Calculated properties

r2SCANh predicts that rock salt calcia [Fm-3m, #225] has an electronic dielectric constant of 3.37, a lowest zone-centre optical mode frequency of 289 cm⁻¹ and a maximum zone-center phonon frequency with LO-TO splitting of 575 cm⁻¹. In experiments on it, the electronic permittivity is 3.28 (NaCl type).

r²SCAN predicts that Sr6YAl(BO3)6 [R-3, #148] has an electronic dielectric constant of 3.01, a lowest zone-centre optical mode frequency of 96 cm⁻¹, a maximum zone-center phonon frequency with LO-TO splitting of 1355 cm⁻¹ and a mean infrared-active phonon frequency of 173 cm⁻¹.

PBEsol+U, on the structure from r2SCAN predicts that Ba3NiO4 [R-3c] has an electronic dielectric constant of 4.49.

HSE06, on the structure from r2SCAN+U gives spinel zinc manganite an electronic dielectric constant of 4.52.

r²SCAN predicts that barium lutetium oxide (Ba4Lu6O13) [Iba2, #45] has an electronic dielectric constant of 3.89, a lowest zone-centre optical mode frequency of 46 cm⁻¹ and a maximum zone-center phonon frequency with LO-TO splitting of 746 cm⁻¹.

HSE06 gives KNdW2O8 (potassium neodymium tungstate) [C2/m, #12] an electronic dielectric constant of 3.64, a lowest zone-centre optical mode frequency of 61 cm⁻¹ and a maximum zone-center phonon frequency with LO-TO splitting of 976 cm⁻¹.

r2SCANh predicts that MgBeSi2As4 [I-4, #82] has an electronic dielectric constant of 8.87, a lowest zone-centre optical mode frequency of 101 cm⁻¹ and a maximum zone-center phonon frequency with LO-TO splitting of 488 cm⁻¹.

r2SCANh gives lutetium tantalum oxide (Lu3TaO7) [C2221, #20] an electronic dielectric constant of 4.09, a lowest zone-centre optical mode frequency of 67 cm⁻¹ and a maximum zone-center phonon frequency with LO-TO splitting of 927 cm⁻¹.